- AlBN2 [P3m1]: PBE lattice constant a 2.870 Å, lattice constant c 4.682 Å